DFT results

| formula | case | theory | remark | result |
|---|---|---|---|---|
| aqueous cleavage of the B-O bond of B(OH)2-OSi(OH)3 (a cluster model of borosilicate glass) by water (helped by ethylenediamine) | 3 further explicit waters, etchant at 1 mol/L, associative path | LC-ωPBE-D3(BJ)/SMD//B3LYP-D4 | this method missed its lab check; the change with temperature is unreliable | common logarithm of the transition-state theory (TST) rate per bond per second in 1 molar etchant at 80 °C 5.6 |
| aqueous Ge-Si scission with F⁻ as the etching species (GeH(SiH₃)(OH)-SiH₃ cluster for SiGe) | 3 further explicit waters, etchant at 1 mol/L, direct path with no adduct | r²SCAN-D4/SMD//B3LYP-D4 | this method missed its lab check; the change with temperature is unreliable; ωB97M-V's barriers for Ge and SiGe are far above those from measured etch rates | common logarithm of the transition-state theory (TST) rate per bond per second in 1 molar etchant at 80 °C -8.6 |
| the aqueous cleavage of the Si-Cl bond of Si(OSiH3)(OH)2-Cl (a cluster model of SiO2 with leftover Cl) by acid hydrolysis with H3O⁺ | 3 further explicit waters, etchant at 1 mol/L, associative path | PBE0-D3(BJ)/SMD//B3LYP-D4 | this method missed its lab check; the change with temperature is unreliable; probably too high, as the hydronium must stay beside the bond | common logarithm of the transition-state theory (TST) rate per bond per second in 1 molar etchant at 80 °C 2.1; common logarithm of the transition-state theory (TST) rate per bond per second in 1 molar etchant at 160 °C 2.2 |
| aqueous cleavage of the Si-B bond of Si(OH)3-BH3⁻ (a cluster model of boron-doped silicon) by water | 3 further explicit waters, in pure water, direct path with no adduct | r²SCAN-D4/SMD//B3LYP-D4 | this method missed its lab check; the change with temperature is unreliable | log10 k (Eyring, per bond, k in s⁻¹, 80 °C, pure water) -5.0; log10 k (Eyring, per bond, k in s⁻¹, 160 °C, pure water) -3.4 |
| Si(OH)₃-SiH₃ + 2 HF (aqueous Si–Si cleavage, Si cluster model) | 3 further explicit waters, etchant at 1 mol/L, its parts already together, associative path | r²SCAN-D4/SMD//B3LYP-D4 | this method missed its lab check; the change with temperature is unreliable | lg(k/s⁻¹) per bond from Eyring theory at 80 °C and c(preassociated etchant) = 1 mol/L 0.3 |
| hydrolytic cleavage of the indium–arsenic bond of the InAs model compound InCl₂(H₂O)-AsH₂ by H₃O⁺ in aqueous acid | 3 further explicit waters, etchant at 1 mol/L, hydrolysis | r²SCAN-D4/SMD//B3LYP-D4 | this method missed its lab check; the change with temperature is unreliable; the metal has fewer neighbors than in many solids, so may react far more easily than its film; the metal may hold too few waters; ωB97M-V's barriers on metals are below measured ones | common logarithm of the transition-state theory (TST) rate per bond per second in 1 molar etchant at 80 °C 1.5; common logarithm of the transition-state theory (TST) rate per bond per second in 1 molar etchant at 160 °C 1.7 |
| the aqueous cleavage of the In-P bond of In(OH)2(H2O)-PH2 (a cluster model of InP) by H2SO4 | 3 further explicit waters, etchant at 1 mol/L, its parts already together, a path on which the metal first binds the new group | PBE0-D3(BJ)/SMD//B3LYP-D4 | this method missed its lab check; the change with temperature is unreliable; the metal has fewer neighbors than in many solids, so may react far more easily than its film; the metal may hold too few waters; ωB97M-V's barriers on metals are below measured ones | lg(k/s⁻¹) per bond from Eyring theory at 80 °C and c(preassociated etchant) = 1 mol/L 1.4; lg(k/s⁻¹) per bond from Eyring theory at 160 °C and c(preassociated etchant) = 1 mol/L 3.8 |
| the aqueous cleavage of the Si-N bond of Si(NHSiH3)2(NH2)-NH2 (a cluster model of silicon nitride) by HF2⁻ | 3 further explicit waters, etchant at 1 mol/L, associative path | ωB97M-V/C-PCM//B3LYP-D4 | this method missed its lab check; the change with temperature is unreliable; ωB97M-V's Si-N barriers are far below those from measured etch rates | common logarithm of the transition-state theory (TST) rate per bond per second in 1 molar etchant at 80 °C 3.5 |